Simulation summary

formula  system  functional  C 2p character of the orbital vacated on vertical ionization [%]  Br 4p character of the orbital vacated on vertical ionization [%]  hole-orbital RMS radius (vertical ionisation) [Å]
gaseous HfCpBr3  name: tribromo(cyclopentadienyl)hafnium  ωB97M-V//ωB97X-D3(BJ)  56  39  2.5